Calculated properties

| formula | system | theory | remark | result |
|---|---|---|---|---|
| an O vacancy near the interface of monoclinic ZrO2(001) on amorphous SiO2 | 0.2 Å into the monoclinic ZrO2 from interface 1, total charge 0, reaction: the O vacancy + H2 → 2 H on its cations | r2SCAN + harmonic transition-state theory | one path at one site in one model; only H's modes are counted; no tunnelling; not checked against measurements | forward-rate isotope ratio, H over D, at T = 125 °C 1.7; forward-rate isotope ratio, H over D, at T = 400 °C 1.9; k_H/k_D for the reverse reaction at 125 °C 1.8; k_H/k_D for the reverse reaction at 400 °C 1.6 |
| regular Hf-O bond near the interface of HfSiO4-covered Si(001) | 1.4 Å into the amorphous HfSiO4 from interface 1, the upper (001) face of Si against HfSiO4, total charge 0, reaction: Hf-O + H2O → Hf-OH + H-O | r2SCAN + harmonic transition-state theory | one path at one site in one model; the bonds that change differ from those named; only H's modes are counted; no tunnelling; not checked against measurements | forward-rate isotope ratio, H over D, at T = 125 °C 1.4; forward-rate isotope ratio, H over D, at T = 400 °C 1.4; k_H/k_D for the reverse reaction at 125 °C 1.3; k_H/k_D for the reverse reaction at 400 °C 1.3 |
| normal Si-O bond in the near-interface region of SiO2 on Si-strained Si0.5Ge0.5(001) | 0.8 Å into the amorphous SiO2 from interface 1, total charge 0, reaction: among the atoms of Si-O + H2O, a step that breaks O-H and forms Si-O, Si-O and O-H | r2SCAN + harmonic transition-state theory | one path at one site in one model; a more direct path may be much lower; only H's modes are counted, with one too many at the saddle; no tunnelling; not checked against measurements | forward-rate isotope ratio, H over D, at T = 125 °C 1.9; forward-rate isotope ratio, H over D, at T = 400 °C 1.4; k_H/k_D for the reverse reaction at 125 °C 1.7; k_H/k_D for the reverse reaction at 400 °C 1.4 |
| N dangling bond (backed by three Si) near the interface of Si3N4 on Si(111) | 5.2 Å into the amorphous Si3N4 from interface 1, total charge 0, reaction: N-H → bare N + H on a nearby anion | r2SCAN + harmonic transition-state theory | one path at one site in one model; only H's modes are counted; no tunnelling; not checked against measurements | forward-rate isotope ratio, H over D, at T = 125 °C 3.9; forward-rate isotope ratio, H over D, at T = 400 °C 2.4; k_H/k_D for the reverse reaction at 125 °C 3.7; k_H/k_D for the reverse reaction at 400 °C 2.3 |
| an O vacancy near the interface of GeO2 on Ge(001) | 1.9 Å into the amorphous GeO2 from interface 1, total charge 0, reaction: Ge-Ge + H2O → Ge-OH + H-Ge | r2SCAN + harmonic transition-state theory | one path at one site in one model; may include a change elsewhere in the stack; only H's modes are counted, with one too many at the saddle; no tunnelling; not checked against measurements | forward-rate isotope ratio, H over D, at T = 125 °C 1.7; forward-rate isotope ratio, H over D, at T = 400 °C 1.4 |
| SiO2 on Si(001) (model 2) | Si dangling bond (backed by three Si, a centre of the Pb family) near the interface, 1.1 Å into the Si from interface 1, total charge 0, reaction: Si-H → bare Si + H in a nearby bond | r2SCAN + harmonic transition-state theory | one path at one site in one model; only H's modes are counted; no tunnelling; the same calculation in HSE06 missed its lab check | forward-rate isotope ratio, H over D, at T = 125 °C 2.0; forward-rate isotope ratio, H over D, at T = 400 °C 1.6; k_H/k_D for the reverse reaction at 125 °C 1.8; k_H/k_D for the reverse reaction at 400 °C 1.6 |
| an N vacancy near the interface of Al2O3 on GaN(0001) | 3.5 Å into the GaN from interface 2, the N face, (000-1), of GaN against Al2O3, total charge +2, reaction: H in the N vacancy → the vacancy + H on a nearby anion | r2SCAN + harmonic transition-state theory | one path at one site in one model; only H's modes are counted; no tunnelling; not checked against measurements | forward-rate isotope ratio, H over D, at T = 125 °C 1.1; forward-rate isotope ratio, H over D, at T = 400 °C 1.3; k_H/k_D for the reverse reaction at 125 °C 4.2; k_H/k_D for the reverse reaction at 400 °C 2.5 |
| near-interface Ga dangling bond with three N back-bonds at SiO2 on both polar faces of GaN | 0.7 Å into the GaN from interface 1, the Ga face, (0001), of GaN against SiO2, total charge 0, reaction: Ga-H → bare Ga + H on a nearby anion | r2SCAN + harmonic transition-state theory | one path at one site in one model; more than one step, with one saddle converged; only H's modes are counted; no tunnelling; not checked against measurements | forward-rate isotope ratio, H over D, at T = 125 °C 1.8; forward-rate isotope ratio, H over D, at T = 400 °C 1.6; k_H/k_D for the reverse reaction at 125 °C 3.4; k_H/k_D for the reverse reaction at 400 °C 2.2 |
| model 2 of the a-HfO2/a-SiO2 interface with a nearby oxygen vacancy | 1.0 Å into the amorphous HfO2 from interface 1, total charge +2, reaction: H in the O vacancy + H on a nearby anion → the vacancy + H2 | r2SCAN + harmonic transition-state theory | one path at one site in one model; the reactants have a lower arrangement; only H's modes are counted; no tunnelling; not checked against measurements | forward-rate isotope ratio, H over D, at T = 125 °C 2.8; forward-rate isotope ratio, H over D, at T = 400 °C 2.0 |
| Ga DB backed by three As atoms near the In0.5Ga0.5As(110)/Al2O3 interface | 1.2 Å into the In0.5Ga0.5As from interface 1, the upper (110) face of In0.5Ga0.5As against Al2O3, total charge 0, reaction: Ga• + H2O → Ga-OH + H | r2SCAN + harmonic transition-state theory | one path at one site in one model; the released atom ends up bonded, not free; a carrier stays in the bands, so the reacting atoms have another charge; only H's modes are counted; no tunnelling; not checked against measurements | forward-rate isotope ratio, H over D, at T = 125 °C 4.6; forward-rate isotope ratio, H over D, at T = 400 °C 2.5; k_H/k_D for the reverse reaction at 125 °C 2.2; k_H/k_D for the reverse reaction at 400 °C 1.8 |